Simulation summary

beta-silicon carbide, Fe on the Si site, q = +2, 2S = 2, no scattering by free electrons or holes by HSE06 (partly with r2SCAN force constants) + T-matrix and Boltzmann transport (remark: the same calculation in r2SCAN missed its lab check on dopants that give free carriers; the defect's scattering is probably a little low; leaves out scattering by the defect's spin or reorientation; may not be converged in the phonon mesh; from a small supercell, whose images affect the defect strongly) -> threshold defect concentration (lowering the lattice thermal conductivity at 300 K by 10%) 4.5e+18 cm⁻³, threshold defect concentration (lowering the lattice thermal conductivity at 300 K by 50%) 8.4e+19 cm⁻³